formula  space group  theory  result
SiO2  C2/m  DFT (r2SCAN)  mean Bader charge (Si) 3.37 e; mean Bader charge (O) -1.69 e
Sc2Mg2C  R-3m  DFT (r2SCAN)  bulk modulus 60 GPa